Simulation summary

Calculations on gaseous SOF3⁻ (singlet, anion of: trifluorooxosulfur) with ωB97X-D3(BJ) yield a largest F–S–O bond angle of 106 degrees.